DFT results

Compound & Symmetry & Case & Functional & Remark & Result \\
\hline
(001)Si/SiO$_2$ structure (model no. 3) & - & Si atom (bonded to 4 Si at 2.35 to 2.57 Å; 2.1 Å from the defect's centre; 7.7 Å into the Si from the interface) at a Si vacancy (charge -2; 8.8 Å into the Si from the interface) in a stack & PBEsol ΔSCF on HSE06 geometries & atoms' shifts narrowly missed their lab check; one small model of the interface; the carrier is trapped on other atoms nearby; the frozen core made Si's shifts 12% too large in test molecules & core-level Si 2p binding-energy shift (relative to the mean line inside the Si without the defect) -0.76 eV; initial-state part of the Si 2p shift (relative to the mean line inside the Si without the defect) -0.61 eV; final-state (screening) part of the Si 2p shift (relative to the mean line inside the Si without the defect) -0.15 eV \\
monoclinic HfO2 & P21/c & Er on Hf's site & r2SCAN with HSE06 band edges + a polaron self-interaction correction & a charge may not be stable; the host's gap may be too narrow; the carriers probably lie mostly on the host's atoms; this method missed its lab check; 4f levels left out & transition level above valence band (0/-1) 0.77 eV; transition level below conduction band (0/-1) 4.91 eV \\
otherwise H-passivated Si(001)-2×1 surface with rebonded SB steps & - & reaction SiHCl3(g) → SiHCl2* + Cl* (dissociative adsorption) at two neighbouring rebonded atoms at a step's foot (bare Si and bare Si), 4.73 nm² supercell & rev-vdW-DF2//r2SCAN+rVV10 & not checked against measurements & adsorption energy before reaction (negative if bound) -0.41 eV; reaction energy (from the separated reactants to the product) -2.52 eV \\
reaction Ru(EtCp)(dmpd)* → Ru(EtCp)* + dmpd* on Ru(10-11) & - & dmpd: 2,4-dimethylpentadienyl & optB88-vdW//rev-vdW-DF2 & the same calculation in rev-vdW-DF2 missed its lab check; the path may rise further; only an estimate, as no saddle converged & activation barrier from the adsorbed reactant 0.52 eV; energy of the transition state relative to the gas-phase reactant -1.23 eV \\
AlHMe2 adsorbed on bare RuAl(110) & - & adsorbed as the whole molecule, 1.00 per square nanometre & r2SCAN+rVV10 & partly dissociated, with a bond stretched by over 18%; at best metastable, as a reacted form is lower in r2SCAN+rVV10 & shortest bond from adsorbate Al to surface Ru 2.56 Å; shortest bond from adsorbate H to surface Ru 1.66 Å; largest change in Al-H bond length on adsorption 0.329 Å; largest change in Al-C bond length on adsorption 0.036 Å \\
InP & - & Ta$_\text{i}$ & DD-RSH-CAM & a lower state may be missing; a charge may not be stable; unreliable, as a larger cell changes the relaxation energy greatly; this method missed its lab check on levels & relaxation energy (electron capture at charge +3) 0.19 eV; mean phonon energy (electron capture at charge +3) 27 meV \\
Ge(100)-(2×1), with one OH and one H on each dimer, and every OH on the same side of the row & - & C atom (in C9H24HfN3; bonded to 3 H and C; one of 3 alike) of the adsorbed product of the step O-H* + Hf(NEtMe)4 → O-Hf(NEtMe)3* + HNEtMe, coverage 0.78 per nm² & r2SCAN+rVV10 & the product may have lower forms & bond length C-H 1.09 Å; bond length C-C 1.52 Å; height above the adsorbate-free surface's top heavy atom 3.6 Å \\
Al(CH$_3$)$_2$Br_ads → Al(CH$_3$)$_2$_ads + Br_ads on aluminum-terminated Al$_3$Ta(110) & - & - & RPBE//rev-vdW-DF2 & - & activation barrier from the adsorbed reactant 0.36 eV; energy of the transition state relative to the gas-phase reactant -0.29 eV \\
amorphous Si3N4 with 4.3 NH2 and 4.3 NH per nm² & - & Mo(CO)6 adsorbed on a full inhibitor layer of methanesulfonic acid (bound by MeSO3H + NH2* → CH3SO3* + NH3; 3.4 per nm²), less one molecule per cell,, 1.16 nm² cell & r2SCAN+rVV10 & not checked against measurements; one patch of a glass that a learned potential made; the slab has a lower form & molecular adsorption energy (negative if bound) -0.70 eV \\
O dangling bond (backed by one Ge) with added H near the interface of GeO2 on Ge(001) (model 2) & - & depth in a-GeO$_2$ = 4.3 Å, relative to interface 2 & r2SCAN & one site in one model; a lower structure may be missing; includes a wider rearrangement of the stack; not checked against measurements & passivation reaction energy (negative if exothermic) exchanging atoms with H2 molecules (Fermi level at mid-gap of Ge) -1.60 eV \\
an O vacancy in a stack of amorphous SiO2 between W(110) electrodes with 1.8 more O per nm² & - & 1.7 Å from the electrode's outer plane at interface 2, at a site bonded to 1 Si + 2 W, 8.8×10¹³ per cm² & r2SCAN & one site in one model; includes a wider rearrangement of the stack; only its sign was checked against measurements & shift of the electron barrier (positive if the effective work function rises) 0.09 eV \\
low-cristobalite SiO$_2$(101) (single-silanol coverage: 4.9 nm⁻²) & - & band of the Si-H stretch of SiH2 bonded to two O (2 modes per cell) at the reacting site after the step O-SiH2I* + H2O → O-SiH2(OH)* + HI (earlier: SiH2I2 binds at O-H and loses I as HI), 1.6 nm² surface cell & r2SCAN+rVV10 & such values missed their lab check in r2SCAN+rVV10; the product may have lower forms & harmonic wavenumber (intensity-weighted mean) 2255 cm-1; anharmonic wavenumber (Morse estimate) 2178 cm-1; harmonic wavenumber with D in place of H 1622 cm-1 \\